Calculated properties

With r2SCAN+rVV10, we obtain for PtSbTe [Pmn21] a mean Bader basin volume (Pt) of 22.6 Å³, a mean Bader basin volume (Sb) of 23.8 Å³ and a mean Bader basin volume (Te) of 27.9 Å³.
With DFT-r2SCAN, we obtain for orthorhombic ZrRhGa [Pnma] a mean Bader basin volume (Zr) of 14.5 Å³, a mean Bader basin volume (Rh) of 20.9 Å³ and a mean Bader basin volume (Ga) of 15.5 Å³.
With DFT-r2SCAN, we obtain for tetragonal TaRh<sub>4</sub>In<sub>3</sub> [P4/mmm] a mean Bader basin volume (Ta) of 13.4 Å³, a mean Bader basin volume (Rh) of 18.0 Å³ and a mean Bader basin volume (In) of 15.1 Å³.
With DFT-r2SCAN, we obtain for monoclinic Y<sub>3</sub>Ag<sub>8</sub> [C2/m] a mean Bader basin volume (Y) of 15.4 Å³ and a mean Bader basin volume (Ag) of 22.3 Å³.
With DFT-r2SCAN, we obtain for Y2CoAs [Amm2] a mean Bader basin volume (Y) of 16.7 Å³, a mean Bader basin volume (Co) of 25.0 Å³ and a mean Bader basin volume (As) of 28.2 Å³.
Calculations on hexagonal Nb<sub>4</sub>C<sub>2</sub>BiAs [P-6m2] with DFT-r2SCAN yield a mean Bader basin volume (Nb) of 13.2 Å³, a mean Bader basin volume (C) of 12.2 Å³, a mean Bader basin volume (Bi) of 26.5 Å³ and a mean Bader basin volume (As) of 20.5 Å³.
With DFT-r2SCAN, we obtain for monoclinic BaZn(SeO<sub>3</sub>)<sub>2</sub> [P2<sub>1</sub>/c] a mean Bader basin volume (Ba) of 24.7 Å³, a mean Bader basin volume (Zn) of 10.4 Å³, a mean Bader basin volume (Se) of 17.0 Å³ and a mean Bader basin volume (O) of 15.8 Å³.
With DFT-r2SCAN, we obtain for hexagonal LaFe<sub>2</sub>Al<sub>9</sub> [P6/mmm] a mean Bader basin volume (La) of 25.2 Å³, a mean Bader basin volume (Fe) of 34.4 Å³ and a mean Bader basin volume (Al) of 12.6 Å³.
With DFT-r2SCAN, we obtain for orthorhombic ordered Mg<sub>0.5</sub>Zn<sub>2.5</sub>Ga [Immm] a mean Bader basin volume (Mg) of 8.1 Å³, a mean Bader basin volume (Zn) of 16.6 Å³ and a mean Bader basin volume (Ga) of 21.3 Å³.
With r2SCAN+rVV10, we obtain for rhombohedral Pt<sub>3</sub>AuBi<sub>8</sub> [R-3] a mean Bader basin volume (Pt) of 24.2 Å³, a mean Bader basin volume (Au) of 25.1 Å³ and a mean Bader basin volume (Bi) of 26.9 Å³.
With r2SCAN+rVV10, we obtain for CsScNpS5 [Cmcm] a mean Bader basin volume (Cs) of 34.9 Å³, a mean Bader basin volume (Sc) of 10.2 Å³, a mean Bader basin volume (Np) of 18.1 Å³ and a mean Bader basin volume (S) of 28.2 Å³.
Calculations on monoclinic EuB<sub>2</sub>S<sub>4</sub> [P2<sub>1</sub>/c] with DFT-r2SCAN yield a mean Bader basin volume (Eu) of 20.8 Å³, a mean Bader basin volume (B) of 3.6 Å³ and a mean Bader basin volume (S) of 25.5 Å³.